monoclinic BiGaTe₃ (P2₁/m) by r2SCAN+rVV10 -> mean atoms-in-molecules (AIM) basin volume for Bi 28.9 Å3, mean atoms-in-molecules (AIM) basin volume for Ga 18.0 Å3, mean atoms-in-molecules (AIM) basin volume for Te 44.9 Å3
monoclinic Bi₂B₈O₁₅ (P2₁) by r²SCAN -> mean atoms-in-molecules (AIM) basin volume for Bi 20.6 Å3, mean atoms-in-molecules (AIM) basin volume for B 1.5 Å3, mean atoms-in-molecules (AIM) basin volume for O 15.8 Å3